DFT results

orthorhombic Sr2CaAu (Pnma, #62)
functional: r2SCAN meta-GGA
electric field gradient Vzz at Sr: 2.71 ×10²¹ V/m²
quadrupole asymmetry parameter for strontium: 0.64
unsigned quadrupole coupling constant (QCC) of Sr: 20.0 MHz
max. NQR freq. (Sr): 3.21 MHz
electric field gradient Vzz at Ca: -2.48 ×10²¹ V/m²
quadrupole asymmetry parameter for calcium: 0.13

rhombohedral Sc2VCo3 (R-3m, #166)
functional: r2SCAN meta-GGA
electric field gradient Vzz at Sc: 1.91 ×10²¹ V/m²
quadrupole asymmetry parameter for scandium: 0.00
unsigned quadrupole coupling constant (QCC) of Sc: 10.2 MHz
max. NQR freq. (Sc): 2.18 MHz
electric field gradient Vzz at V: -1.57 ×10²¹ V/m²
quadrupole asymmetry parameter for vanadium: 0.00